the gas-phase reaction IrCl(PF3)2 → IrCl(PF3) + PF3 was studied in PBE0-D3(BJ), where its Ir-P bond length to the leaving ligand in the reactant equals 2.099 Å, its total Mayer-Wiberg bond order to the leaving ligand equals 1.07, its relaxed force constant of the breaking bond equals 329 N/m, its atoms-in-molecules (AIM) charge on the leaving ligand in the reactant equals 0.23 e and its electronic dissociation energy to unrelaxed fragments equals 302 kJ/mol.